With r2SCAN molecular dynamics, we obtain for the recoil ejection of Ir from the surface of clean Ir(111) (kick 25° from the outward normal at a random open azimuth to the outermost Ir atom with 9 Ir-Ir bonds to the surface, 0.76 nm² cell at 0 K, single trajectory after a 12.25 eV recoil) a rise of the Ir (at 18.33 fs) of 0.57 Å, a rise of the Ir (at 34.98 fs) of 1.06 Å, a rise of the Ir (at 52.63 fs) of 1.55 Å, a rise of the Ir (at 71.57 fs) of 2.03 Å, a rise of the Ir (at 95.93 fs) of 2.55 Å and a rise of the Ir (at 123.13 fs) of 3.03 Å.